{"compound": "tetragonal Ni2NbSi2", "space_group": "#139", "method": "DFT-PBEsol", "remark": "without LO-TO splitting", "highest optical phonon frequency at Γ [cm^-1]": 553}
{"compound": "Mg8Au3Bi2", "space_group": "Cmmm", "method": "DFT-PBEsol", "remark": "without LO-TO splitting", "highest optical phonon frequency at Γ [cm^-1]": 278}
{"compound": "rhombohedral Mn2SSe2", "space_group": "#166", "method": "r2SCAN+rVV10", "remark": "without LO-TO splitting", "highest optical phonon frequency at Γ [cm^-1]": 264}
{"compound": "tetragonal Al5Ni4Ta", "space_group": "#123", "method": "PET-OMat-S (machine-learned potential)", "remark": "without LO-TO splitting", "highest optical phonon frequency at Γ [cm^-1]": 347}
{"compound": "tetragonal Nb5Ta4", "space_group": "#139", "method": "MACE-MPA-0 (machine-learned potential)", "remark": "without LO-TO splitting", "highest optical phonon frequency at Γ [cm^-1]": 180}
{"compound": "cubic InNb4Te4Se4", "space_group": "#216", "method": "PET-MAD-S 1.6 (machine-learned potential)", "remark": "without LO-TO splitting", "highest optical phonon frequency at Γ [cm^-1]": 237}
{"compound": "monoclinic In3Ni7", "space_group": "#12", "method": "DFT-PBEsol", "remark": "without LO-TO splitting", "highest optical phonon frequency at Γ [cm^-1]": 261}
{"compound": "tetragonal MnNb8", "space_group": "#139", "method": "DFT-PBEsol", "remark": "without LO-TO splitting", "highest optical phonon frequency at Γ [cm^-1]": 229}
{"compound": "CsRbAuCl", "space_group": "R3m", "method": "PET-OMAD-S (machine-learned potential)", "remark": "without LO-TO splitting", "highest optical phonon frequency at Γ [cm^-1]": 110}
{"compound": "Ag3AuS2", "space_group": "Ibam", "method": "DFT-PBEsol", "remark": "doubtful: it relaxed to a cell whose proportions differ from the given one's by over 8%; without LO-TO splitting", "highest optical phonon frequency at Γ [cm^-1]": 287}
{"compound": "CoPt2Ni2", "space_group": "R3m", "method": "EAM (force field)", "remark": "without LO-TO splitting", "highest optical phonon frequency at Γ [cm^-1]": 293}
{"compound": "tetragonal ZrSc4N4", "space_group": "#87", "method": "PET-MAD-S 1.6 (machine-learned potential)", "remark": "without LO-TO splitting", "highest optical phonon frequency at Γ [cm^-1]": 571}
{"compound": "YScCTe", "space_group": "P63mc", "method": "PET-OMAD-S (machine-learned potential)", "remark": "without LO-TO splitting", "highest optical phonon frequency at Γ [cm^-1]": 458}
{"compound": "hexagonal ZnCuBa2", "space_group": "#194", "method": "WC", "remark": "without LO-TO splitting", "highest optical phonon frequency at Γ [cm^-1]": 169}
{"compound": "orthorhombic Pt2MoSi2Ge", "space_group": "#26", "method": "DFT-PBEsol", "remark": "without LO-TO splitting", "highest optical phonon frequency at Γ [cm^-1]": 411}
{"compound": "rhombohedral Cu2NiBa", "space_group": "#160", "method": "SevenNet-0 (machine-learned potential)", "remark": "without LO-TO splitting", "highest optical phonon frequency at Γ [cm^-1]": 221}
{"compound": "tetragonal CoIrTi4", "space_group": "#123", "method": "DFT-PBEsol", "remark": "without LO-TO splitting", "highest optical phonon frequency at Γ [cm^-1]": 347}
{"compound": "orthorhombic BiIn3Ag2", "space_group": "#42", "method": "SevenNet-l3i5 (machine-learned potential)", "remark": "without LO-TO splitting", "highest optical phonon frequency at Γ [cm^-1]": 116}
{"compound": "tetragonal AuPdPt4", "space_group": "#123", "method": "DFT-PBEsol", "remark": "without LO-TO splitting", "highest optical phonon frequency at Γ [cm^-1]": 207}
{"compound": "tetragonal Ga4NiTi5", "space_group": "#123", "method": "MACE-MPA-0 (machine-learned potential)", "remark": "without LO-TO splitting", "highest optical phonon frequency at Γ [cm^-1]": 258}
{"compound": "rhombohedral Ni5Fe3", "space_group": "#160", "method": "DFT-PBEsol", "remark": "without LO-TO splitting", "highest optical phonon frequency at Γ [cm^-1]": 324}
{"compound": "tetragonal Pd5Fe4", "space_group": "#139", "method": "DFT-PBEsol", "remark": "without LO-TO splitting", "highest optical phonon frequency at Γ [cm^-1]": 240}
{"compound": "Zr2VC", "space_group": "P63/mmc", "method": "DFT-PBEsol", "remark": "without LO-TO splitting", "highest optical phonon frequency at Γ [cm^-1]": 544}
{"compound": "LaY5Sb6", "space_group": "C2/m", "method": "DFT-PBEsol", "remark": "without LO-TO splitting", "highest optical phonon frequency at Γ [cm^-1]": 179}
{"compound": "La2Y4Sn3O2", "space_group": "I4/mmm", "method": "MACE-MPA-0 (machine-learned potential)", "remark": "without LO-TO splitting", "highest optical phonon frequency at Γ [cm^-1]": 306}
{"compound": "rhombohedral HgCd4S3Se2", "space_group": "#160", "method": "Stillinger-Weber (force field)", "remark": "without LO-TO splitting", "highest optical phonon frequency at Γ [cm^-1]": 366}
{"compound": "rhombohedral AuPd2V", "space_group": "#160", "method": "MACE-MPA-0 (machine-learned potential)", "remark": "without LO-TO splitting", "highest optical phonon frequency at Γ [cm^-1]": 259}
{"compound": "tetragonal Ag4Au5Pt", "space_group": "#123", "method": "EAM (force field)", "remark": "without LO-TO splitting", "highest optical phonon frequency at Γ [cm^-1]": 155}
{"compound": "rhombohedral CuAg3Co3", "space_group": "#160", "method": "DFT-PBEsol", "remark": "without LO-TO splitting", "highest optical phonon frequency at Γ [cm^-1]": 296}
{"compound": "orthorhombic SnInAu2", "space_group": "#59", "method": "PET-OMAD-S (machine-learned potential)", "remark": "without LO-TO splitting", "highest optical phonon frequency at Γ [cm^-1]": 176}
{"compound": "ScZrRh2", "space_group": "Fm-3m", "method": "DFT-PBEsol", "remark": "without LO-TO splitting", "highest optical phonon frequency at Γ [cm^-1]": 245}
{"compound": "monoclinic HfTlS2F", "space_group": "#11", "method": "DFT-PBEsol", "remark": "without LO-TO splitting", "highest optical phonon frequency at Γ [cm^-1]": 511}